A Hf substitutional on Ca in fluorite CaF₂ (substituted fraction x = 1/8) was studied in PBEsol (remark: doubtful: two programs disagree under PBEsol), where its maximum local spin moment equals 0.870 μ_B.